| formula | space group | system | functional | electron work function [eV] |
|---|---|---|---|---|
| InAuCuBi | P3m1 | (11-20) facet, 6.5-Å-thick slab | LDA | 4.7 |
| LaV6Sn6 | P6/mmm | (10-11) facet, 8.4-Å-thick slab | PBEsol | 4.5 |